DFT results

## CaGeF6 (space group R-3), at 300 K
DFT-r2SCAN results
frequency at 50% cumulative lattice thermal conductivity: 43 cm^-1
frequency at 90% cumulative lattice thermal conductivity: 343 cm^-1

## clinopyroxene MgGeO3 (space group C2/c), at 600 K
DFT-r2SCAN results
frequency at 50% cumulative lattice thermal conductivity: 82 cm^-1
frequency at 90% cumulative lattice thermal conductivity: 238 cm^-1